Calculated properties

crystal; symmetry; functional; result
Pt5CdP; P4/mmm; MACE-MPA-0 (machine-learned potential); mean atomic volume 16 Å³/atom
Sc4Ag4AlIn3; Imm2; r²SCAN; "ρ 6.683 g/cm^3; average distance from each atom to its closest neighbor 2.805 Å; cell length a 4.669 Å; cell parameter along the b axis 12.91 Å; cell length c 8.104 Å; average distance from In to its 3 nearest neighbors 2.721 Å"